trigonal VSe2 (vanadium selenide) (P-3m1), sheet, 3 layers; LDA (remark: not the ground state); density of states within about 0.2 eV of the Fermi energy: 0.761 states/eV per atom; highest spin moment of any atom: 0.000 Bohr magnetons
SrBiTe2F, neutral Te-on-Bi antisite in a sheet, 20-atom cell; LDA (remark: doubtful: the k-mesh, or the interpolation on it, may be too coarse); vacuum work function: 4.64 eV
hexagonal ordered In0.5Ga0.5Te (P63mc), sheet, 2 layers; r2SCAN+rVV10; calculated smallest direct gap: 1.272 eV
Fe2PtNi (Pmmm), (110) surface, 4.3 Å film; WC (remark: doubtful: it includes the strain energy of another functional's geometry); surface energy: 2.45 J m⁻²
monoclinic BiSb5Se3Te6 (Cm); PBE+D3(BJ); average interlayer spacing: 9.783 angstrom
3C-AlN; PBE0@PBE; calculated largest energy gap near the Fermi level: 5.226 eV; calculated energy gap between occupied and unoccupied states: 5.226 eV [measured: band gap 5.34 eV (zinc blende, indirect)]
trigonal CoGe2 (cobalt germanide) (P-3m1), (10-10) surface, 5.3 Å film; PBE (remark: doubtful); highest spin moment of any atom: 0.688 Bohr magnetons
rutile SnO2, neutral F_i defect, 24-atom cell; PBEsol; net spin magnetization integrated over the cell: 1 Bohr magnetons; highest spin moment of any atom: 0.323 Bohr magnetons